## theta-Al2Cu
r2SCAN+D4 results
electronic DOS in a window of about ±0.2 eV centered on the Fermi energy: 0.317 states/eV per atom

## NbO6Sr2Zr (#123)
rSCAN results
electronic DOS in a window of about ±0.2 eV centered on the Fermi energy: 0.226 states/eV per atom

## CIn2N (#123), fixed Zr2CN cell
LDA results
electronic DOS in a window of about ±0.2 eV centered on the Fermi energy: 0.396 states/eV per atom
Fermi-surface average of vF: 5.741 10⁵ m/s

## B2 CoFe (#221)
PW91 results
electronic DOS in a window of about ±0.2 eV centered on the Fermi energy: 0.738 states/eV per atom
Fermi-surface average of vF: 3.840 10⁵ m/s
spin polarization near the Fermi level: -56.92 %
maximum local spin moment: 2.776 Bohr magnetons
observed: ordered moment 3 μB (CuZn type, for Fe, ordered state)

## NiSi4Ti2Zr (#6), sheared by +3% between the [100] and [010] axes
r2SCAN results
electronic DOS in a window of about ±0.2 eV centered on the Fermi energy: 0.517 states/eV per atom

## antifluorite diiridium phosphide
optB86b-vdW results
electronic DOS in a window of about ±0.2 eV centered on the Fermi energy: 0.303 states/eV per atom
Fermi-surface average of vF: 9.846 10⁵ m/s

## In2PtBi2 (C2/c), +1.2% biaxial strain in the (001) plane
PBEsol results
remark: doubtful
electronic DOS in a window of about ±0.2 eV centered on the Fermi energy: 0.492 states/eV per atom

## SbTe2 (#164)
r2SCAN results
remark: doubtful: the k-mesh, or the interpolation on it, may be too coarse
electronic DOS in a window of about ±0.2 eV centered on the Fermi energy: 0.720 states/eV per atom
Fermi-surface average of vF: 7.900 10⁵ m/s

## rock-salt AlAs (Fm-3m), +3% biaxial strain in the (001) plane, other dimensions held
LAK results
electronic DOS in a window of about ±0.2 eV centered on the Fermi energy: 0.389 states/eV per atom
Fermi-surface average of vF: 7.125 10⁵ m/s
energy relative to the unstrained structure: 20.69 meV/atom
half-trace of the in-plane stress tensor (compression negative): 5.475 GPa

## AgNb3 (#221), fixed Zr3Ag cell
r2SCAN results
electronic DOS in a window of about ±0.2 eV centered on the Fermi energy: 1.611 states/eV per atom
Fermi-surface average of vF: 2.993 10⁵ m/s

## S2Se2SnTi, 2D form
LDA (VWN) results
electronic DOS in a window of about ±0.2 eV centered on the Fermi energy: 0.175 states/eV per atom

## CoPSe3 (#148)
rev-vdW-DF2 results
electronic DOS in a window of about ±0.2 eV centered on the Fermi energy: 0.247 states/eV per atom

## ordered PtSn0.5Si0.5 (#31), -2% biaxial strain parallel to (001)
r2SCAN results
electronic DOS in a window of about ±0.2 eV centered on the Fermi energy: 0.253 states/eV per atom
half-trace of the in-plane stress tensor (compression negative): -5.148 GPa

## Laves phase Bi2Cs (#227)
PBEsol results
remark: doubtful
electronic DOS in a window of about ±0.2 eV centered on the Fermi energy: 0.706 states/eV per atom

## Co3Cu3Cd2N2 (P-4m2), +0.8% biaxial strain in the (001) plane
r2SCAN results
electronic DOS in a window of about ±0.2 eV centered on the Fermi energy: 0.375 states/eV per atom
spin polarization near the Fermi level: -50.18 %
maximum local spin moment: 1.225 Bohr magnetons

## CuO4SmY (#107)
PBE results
electronic DOS in a window of about ±0.2 eV centered on the Fermi energy: 0.761 states/eV per atom
spin polarization near the Fermi level: 87.66 %
maximum local spin moment: 4.925 Bohr magnetons